DFT results

HSE06 gives Zn replacing Ga next to Mn replacing Ga in GaN (charge -1, spin 2, about Cs symmetry, nucleus: Ga with 4 N at 1.91 to 1.96 Å, 3.17 Å from the atom with the most spin, mean of 2 alike) (remark: the isotropic part lacks core polarization) a Fermi contact term for ⁶⁹Ga of 25.3 MHz and a b(⁶⁹Ga) (axial hf term, A∥ = a + 2b) of 1.55 MHz.